W2MoSi6 in C222, (001) biaxial strain, ε∥ = +3%, ε⊥ = 0 | DFT (PBE) | lowest optical phonon at the zone centre (negative if imaginary): 135.8 cm⁻¹
hexagonal perovskite RbNiCl3, biaxially strained by -2.25% in the (0001) plane | r2SCAN meta-GGA | lowest optical phonon at the zone centre (negative if imaginary): 45.99 cm⁻¹
wurtzite ZnSe, biaxially strained by +3% in the (0001) plane | DFT (PBE) | lowest optical phonon at the zone centre (negative if imaginary): 53.27 cm⁻¹
CrMoO6 in P4/mmm | MACE-MPA-0 (machine-learned potential) | lowest optical phonon at the zone centre (negative if imaginary): -429.4 cm⁻¹
In3GaSe2S2 in P3m1, at 1.5 GPa | PBE+D3(BJ) | lowest optical phonon at the zone centre (negative if imaginary): 26.06 cm⁻¹
Pb2BiTaO6 in R-3 | DFT (PBE) | lowest optical phonon at the zone centre (negative if imaginary): 32.25 cm⁻¹
MoTeSe, 2D sheet | DFT (PBEsol) | lowest optical phonon at the zone centre (negative if imaginary): 87.69 cm⁻¹
SrTi3O6 in P4/mmm | MACE-MPA-0 (machine-learned potential) | lowest optical phonon at the zone centre (negative if imaginary): -185.7 cm⁻¹
ZrCr2Nb2N5 in Imm2 | PET-OMat-S (machine-learned potential) (remark: not the ground state) | lowest optical phonon at the zone centre (negative if imaginary): -173.5 cm⁻¹
In4GaAlP6 in P3m1 | PET-MAD-S 1.6 (machine-learned potential) | lowest optical phonon at the zone centre (negative if imaginary): 37.37 cm⁻¹
Al3As2Sb in P3m1, uniaxial [0001] strain of +1.5% | PET-MAD-S 1.6 (machine-learned potential) | lowest optical phonon at the zone centre (negative if imaginary): 57.18 cm⁻¹
HfTiS4 in P-3m1 | PBE+D3(BJ) | lowest optical phonon at the zone centre (negative if imaginary): 33.51 cm⁻¹